[r2SCAN+rVV10] monolayer MoS2 sandwiched between two WS2 monolayers in AbA BcB CbC registry (lettered from the bottom), site order bottom to top, uppercase = anion, coherently strained layers (remark: not checked against measurements): wavefunction weight on layer 2 from the bottom at the conduction band edge Ec = 100 %, wavefunction weight on layer 3 from the bottom at the conduction band edge Ec = 0.00 %
[HSE06 on r2SCAN+rVV10 geometries] 3-layer MoSe2 with AbA BcB AbA stacking, site letters run upward through the stack, cations lowercase and anions uppercase (remark: not checked against measurements): wavefunction weight on layer 2 from the bottom at the conduction band edge Ec = 43 %, wavefunction weight on layer 3 from the bottom at the conduction band edge Ec = 28 %
[r2SCAN+rVV10] trilayer with WSe2 outer layers and a MoSe2 middle layer, arranged AbA CaC AcA starting from the lowest layer, site order bottom to top, uppercase = anion, coherently strained layers (remark: not checked against measurements): wavefunction weight on layer 2 from the bottom at the conduction band edge Ec = 100 %, wavefunction weight on layer 3 from the bottom at the conduction band edge Ec = 0.00 %
[rev-vdW-DF2 with spin-orbit coupling] 3-layer stack of H-MoTe2 in AbA BcB CaC stacking, site letters run upward through the stack, cations lowercase and anions uppercase (remark: not checked against measurements): wavefunction weight on layer 2 from the bottom at the conduction band edge Ec = 44 %, wavefunction weight on layer 3 from the bottom at the conduction band edge Ec = 15 %
[rev-vdW-DF2 with spin-orbit coupling] 3L-WS2 with the stacking sequence AbA CaC AcA, site letters run upward through the stack, cations lowercase and anions uppercase (remark: not checked against measurements): wavefunction weight on layer 2 from the bottom at the conduction band edge Ec = 62 %, wavefunction weight on layer 3 from the bottom at the conduction band edge Ec = 15 %
[rev-vdW-DF2 with spin-orbit coupling] stack of α-In2Se3-type In2S3 (fourfold side down), α-In2Se3-type In2S3 (fourfold side up) and α-In2Se3-type In2S3 (fourfold side down) (bottom to top) in AbBcA BaCcB CaAbC stacking, site letters run upward through the stack, cations lowercase and anions uppercase (remark: not checked against measurements): wavefunction weight on layer 2 from the bottom at the conduction band edge Ec = 43 %, wavefunction weight on layer 3 from the bottom at the conduction band edge Ec = 43 %
[HSE06 on r2SCAN+rVV10 geometries] 3-layer stack of MoSi2N4 in AbBcBbA BaAcAaB AbBcBbA stacking, site letters run upward through the stack, cations lowercase and anions uppercase (remark: not checked against measurements): wavefunction weight on layer 2 from the bottom at the conduction band edge Ec = 33 %, wavefunction weight on layer 3 from the bottom at the conduction band edge Ec = 33 %
[rev-vdW-DF2 with spin-orbit coupling] stack of α-In2Se3 (fourfold side up), α-In2Se3 (fourfold side down) and α-In2Se3 (fourfold side down) (bottom to top) in AcBbA BaAcB AbBcA stacking, site letters run upward through the stack, cations lowercase and anions uppercase (remark: not checked against measurements; rough, as the gap is nearly or fully closed): wavefunction weight on layer 2 from the bottom at the conduction band edge Ec = 4 %, wavefunction weight on layer 3 from the bottom at the conduction band edge Ec = 92 %
[r2SCAN+rVV10] 3-layer stack of WSi2N4 in AbBcBbA BcCaCcB CbBaBbC stacking, site letters run upward through the stack, cations lowercase and anions uppercase (remark: not checked against measurements): wavefunction weight on layer 2 from the bottom at the conduction band edge Ec = 92 %, wavefunction weight on layer 3 from the bottom at the conduction band edge Ec = 8 %